First-principles data

1. Sr2AuN (Cmcm): r²SCAN formation energy -0.7 eV/atom
2. Sr2Fe3O6Cl (P-421m): r²SCAN highest magnetic moment on any atom 3.53 μB, μ_0M_s 0.00 T, energy gain of the FM state over the most stable alternative spin configuration -443 meV per magnetic atom
3. CsCl-type CoBe: r²SCAN (remark: the magnetic order is undecided) highest magnetic moment on any atom 0.51 μB, μ_0M_s 0.31 T, absolute value of the spin polarization at E_F 64 %, energy gain of the FM state over the most stable alternative spin configuration 3 meV per magnetic atom
4. Li4NdPt2 (P42/mnm): GGA-PBEsol (remark: 4f moments left out) magnetic moment 0.0 μ_B/atom
5. KCaLaF6 (P-6, No. 174): r²SCAN magnetic moment 0.0 μ_B/atom
6. Rb2Al2Se3S (P1, No. 1): G0W0 with the Wannier-Mott model (from r2SCAN) lowest direct excitonic transition energy from G₀W₀ and the Bethe–Salpeter equation 4.57 eV
7. Ti5Ni4 (P63/mcm, No. 193): r²SCAN average volume per atom 14 Å3/atom
8. Na2NiIrO4 (P2/m, No. 10): r2SCAN+U highest magnetic moment on any atom 1.64 μB, μ_0M_s 0.00 T, energy gain of the FM state over the most stable alternative spin configuration -32 meV per magnetic atom